Computed values

compound  symmetry  theory  result
Sc$_4$PdCuGa$_2$  R-3m  DFT-r2SCAN  elastic stiffness C11 162 GPa; elastic stiffness C12 71.3 GPa; elastic stiffness C13 57.1 GPa; elastic stiffness C33 177 GPa; elastic stiffness C44 33.5 GPa; elastic stiffness C14 -19.2 GPa
PuCoGa  P-62m  DFT-r2SCAN  electric field gradient (EFG) V$_{zz}$ at gallium nuclei -4.42 ×10²¹ V/m²; Ga-site field-gradient asymmetry parameter 0.25; abs(C$_Q$) for Ga 18.3 MHz; highest zero-field quadrupole resonance frequency of the Ga nuclei 9.23 MHz
HfNBr  Pmmn  r²SCAN+rVV10  bulk elastic modulus 46 GPa
MgNbOsGa  F-43m  r²SCAN + SOC  energy separation of the spin-split valence bands 19 meV; valence-band spin-splitting constant 0.40 eV Å; conduction-band spin splitting 0.00 meV; linear spin-splitting coefficient of the conduction band 0.06 eV Å